Computed values

DFT-r2SCAN gives Al6AgLa2Si4 (R-3m) an electrons per atom (filled shells, La 5d) of 2.2, a band centre from the Fermi level (filled shells, La 5d) of -2.76 eV, an electrons per atom (filled shells, La 4f) of 0.2, a band centre from the Fermi level (filled shells, La 4f) of -2.00 eV, an electrons per atom (filled shells, Ag 4d) of 9.6 and a band centre from the Fermi level (filled shells, Ag 4d) of -6.88 eV.